Calculated properties

Ir3 La1 Ni2 (213̄1) [P6/mmm, No. 191], non-spin-polarized by PBEsol => workfunction 4.38 eV